Computed values

[rev-vdW-DF2] elementary step CH3CH2I* ⟶ C2H5* + I* on a Ru(0001) surface precovered with trimethylenemethane, C(CH2)3, at 2.9 nm⁻², 1.02 nm² cell, tmm: trimethylenemethane (remark: not checked against measurements): reaction energy with each species adsorbed separately = -1.40 eV
[r²SCAN+rVV10] a-Al3O3N, reaction Al-O + H2 → Al-H + H-O of one molecule with one Al-O bond, at one 1.78 Å bond picked for a low product, with the attacked Al bonded to 4 O and 1 N, and the leaving O to 3 Al at angles of 131° and 134° to the bond (remark: not checked against measurements; a learned potential made the glass; the search is unsure in glasses with a metal): energy of the pre-reaction complex relative to the gas-phase molecule and the bare glass = 0.71 eV
[r²SCAN+rVV10//rev-vdW-DF2] reaction Ir(C2H4)2(Cp)* → Ir(C2H4)(Cp)* + C2H4* on Ir(211) (remark: this method puts whole depositions too far uphill; an adsorbate's ring lies on the surface, and has nearly left its metal): reaction energy with each species adsorbed separately = -0.55 eV
[r²SCAN+rVV10] a-La2Si2O7, one N2 molecule, single-cell bottleneck, center-to-nearest-atom distance 1.9 Å in the pristine glass, closest approach 2.39 Å between N and O (remark: not checked against measurements; a learned potential made the glass; bonds of the glass change; what the saddle joins is unconfirmed; a lower path may be missing; the top is approximate, as no saddle converged): E_a for permeation (highest transition state on the easiest route through the glass vs. the free gas) = 2.18 eV, diffusion energy barrier ΔE_diff (top of the easiest pathway through the glass, with the lowest-energy site as zero) = 1.94 eV, zero-point energy correction to the permeation barrier = 0.07 eV
[rev-vdW-DF2] bare tetragonal SrTiO3(001), SrO-ended, ordered monolayer of the amine C6H7N (R-NH2 → RNH2*, R = phenyl), packing density 3.3 molecules/nm², 1 per supercell (remark: this kind of calculation missed its lab check; such changes were mostly too negative): work function change upon coating (vacuum level shift, no band bending) = 0.27 eV
[r²SCAN+rVV10] polar Pca2₁ phase of Hf0.25Zr0.75O2 with 3.12 cat.% Ti, all stresses relaxed to zero, one SQS model Zr24Hf7TiO64, homogeneous (not domain-wall) switching with polar and spacer layers swapped (remark: not checked against measurements): E_reversed − E_initial (dopants fixed in place) = 0.9 meV per formula unit, ½ΔP on switching, c-axis component = 53.3 μC/cm²
[HISS] near-interface C dangling bond (C_3 back-bonds) at SiO2/diamond(111), 0.9 Å into the diamond from interface 1 (remark: one site in one model; the same calculation in HSE06 failed its lab check on Si and SiC): U_eff (q = 0) = 3.61 eV
[r²SCAN-D4//ωB97X-D3(BJ)] gas-phase dissociative ionization e⁻ + AlH2(NMe2) → AlH2 + NMe2⁺ (rearranged) + 2 e⁻ (remark: not checked against measurements): thermochemical reaction threshold ΔE(0 K) = 9.76 eV